First-principles data

| Formula | Space group | System | Theory | Result |
|---|---|---|---|---|
| MgBi2HfO6 | R3 | on the lattice of MgBi2TiO6 | LDA | mean nearest-neighbour distance 2.057 Å; mean distance between the hafnium site and the 6 closest atoms 2.038 Å |
| Ga6P2AsSb3 | #25 | in the unit cell of In6P2AsSb3 | PBEsol | mean nearest-neighbour distance 2.676 Å; mean distance between the gallium site and the 4 closest atoms 2.701 Å |
| β-MgPd3 | #221 | - | PBEsol | mean nearest-neighbour distance 2.764 Å; lattice constant a 3.908 Å; mean distance between the palladium site and the 12 closest atoms 2.764 Å |
| TiHfCo2Si2 | P21/m | on the lattice of TiVCo2Si2 | PBE | mean nearest-neighbour distance 2.341 Å; mean distance between the hafnium site and the 15 closest atoms 2.822 Å |